We ran HSE06 on r²SCAN geometries on an In atom (bonded to 6 O at 2.09 to 2.47 Å) in amorphous indium gallium zinc oxide with an atomic ratio of In:Ga:Zn = 2:1:3 (pristine, quenched model 2) (remark: such values missed their lab check, which had only other elements; a learned potential made the glass; the sign means little, as η is near 1) and found that its ¹¹⁵In C_Q is -242 MHz.

When an In atom (bonded to 5 O; 3.28 Å from the defect) at interstitial H (charge -1; as a hydroxyl; nearest metals In at 2.6 Å, Ga at 2.6 Å, Ga at 3.1 Å, In at 3.3 Å and Ga at 3.4 Å) in low-density a-InGaZnO4 model with ρ = 5.53 g·cm⁻³ is calculated with r²SCAN (remark: such values missed their lab check, which had only other elements; a learned potential made the glass; metals trap two of the electrons, and in HSE06 such forms are almost never as stable as charge +1), the ¹¹⁵In C_Q is 327 MHz and the EFG tensor asymmetry is 0.37.

We ran LAK on r²SCAN geometries on an In atom (bonded to 6 O; 3.90 Å from the defect) at interstitial H (charge -1; as H on metal; nearest metals In at 1.7 Å, In at 2.1 Å, In at 3.1 Å, Ga at 3.2 Å and Ga at 3.4 Å) in amorphous indium gallium zinc oxide with an atomic ratio of In:Ga:Zn = 4:1:1 (remark: such values missed their lab check, which had only other elements; a learned potential made the glass; usually not the lowest form at this charge; the sign means little, as η is near 1) and found that its ¹¹⁵In C_Q is 189 MHz.

We ran LAK on r²SCAN geometries on an In atom (bonded to 6 O; 3.61 Å from the defect) at an O vacancy (charge 0; the missing O was bonded to 1 In, 1 Ga and 2 Zn; nearest metals Zn at 1.6 Å, In at 1.9 Å, Zn at 2.3 Å, Ga at 2.5 Å and Zn at 3.2 Å) in amorphous In-Ga-Zn oxide (In:Ga:Zn = 1:1:2) (remark: such values missed their lab check, which had only other elements; a learned potential made the glass; it may ionize in a larger cell; includes a lasting rearrangement of the glass) and found that its ¹¹⁵In C_Q is 167 MHz.

We ran LAK on r²SCAN geometries on an In atom (bonded to 6 O; 3.63 Å from the defect) at interstitial H (charge +1; as a hydroxyl; nearest metals Ga at 2.4 Å, In at 2.4 Å, Ga at 2.6 Å, Ga at 2.6 Å and In at 2.8 Å) in amorphous In-Ga oxide (In:Ga = 2:1) (remark: such values missed their lab check, which had only other elements; a learned potential made the glass; includes a lasting rearrangement of the glass) and found that its ¹¹⁵In C_Q is 191 MHz.

We ran r²SCAN on an In atom (bonded to 5 O at 2.06 to 2.38 Å) in amorphous indium gallium zinc oxide with an atomic ratio of In:Ga:Zn = 5:1:6 (pristine, quenched model 2) (remark: such values missed their lab check, which had only other elements; a learned potential made the glass) and found that its ¹¹⁵In C_Q is -307 MHz and its EFG tensor asymmetry is 0.60.

When an In atom (bonded to 6 O; 2.80 Å from the defect) at interstitial H (charge -1; as H on metal; nearest metals In at 1.8 Å, Zn at 1.9 Å, In at 2.5 Å, In at 2.8 Å and Zn at 2.8 Å) in a-In-Zn-O (cation ratio In:Zn = 1:1) is calculated with HSE06 on r²SCAN geometries (remark: such values missed their lab check, which had only other elements; a learned potential made the glass; usually not the lowest form at this charge), the ¹¹⁵In C_Q is 167 MHz.

When an In atom (bonded to 5 O; to 6 O without the defect; 3.77 Å from the defect) at an O vacancy holding one H (charge -1; as H on metal; the missing O was bonded to 1 In and 2 Ga; nearest metals In at 1.5 Å, Ga at 1.7 Å, Ga at 2.7 Å, Ga at 3.5 Å and In at 3.7 Å) in amorphous In-Ga oxide (In:Ga = 1:1) is calculated with LAK on r²SCAN geometries (remark: such values missed their lab check, which had only other elements; a learned potential made the glass; metals trap two of the electrons, and in HSE06 such forms are almost never as stable as charge +1; the sign means little, as η is near 1), the ¹¹⁵In C_Q is -230 MHz.